Q: What does r²SCAN give for the (2 1 0) facet of inverse perovskite La3SnN?
A: The WF is 2.62 eV.

Task: estimate the r²SCAN result for the (01-12) facet of FeCo (R-3m, rhombohedral).
Answer: WF 5.10 eV

Task: estimate the r²SCAN result for the (10-14) facet of Fe4Co3Ge (R-3m, rhombohedral).
Answer: WF 4.22 eV

Q: What does r²SCAN give for the (1 1 1) facet of Ca2Au3Ga2 (Cmcm, orthorhombic)?
A: The WF is 3.34 eV.

Q: What does r²SCAN give for the (1 1 1) facet of Ca5Cu2 (C2/c, monoclinic)?
A: The WF is 2.70 eV.

Q: What does r²SCAN give for the (2 2 1) facet of Ni3Cu5 (Cmmm, orthorhombic)?
A: The WF is 4.91 eV.

Q: What does r²SCAN give for the (10-10) surface of SrIn2As2 (P63/mmc)?
A: The WF is 3.35 eV.

Task: estimate the r²SCAN result for the (1 0 -2) facet of Sc4Pd2In5 (P2/m, monoclinic).
Answer: WF 4.28 eV

Task: estimate the r²SCAN+rVV10 result for the (111) surface of La3MgO (Pm-3m).
Answer: WF 3.27 eV

Task: estimate the r²SCAN result for the (111) surface of Sm2TlTe (Fm-3m).
Answer: WF 3.59 eV

Q: What does r²SCAN give for the (1 0 2) facet of Li4SrPt (Pmma, orthorhombic)?
A: The WF is 2.82 eV.

Q: What does r²SCAN give for the (2 1 1) facet of Tc5Si3 (I4/mcm, tetragonal)?
A: The WF is 4.74 eV.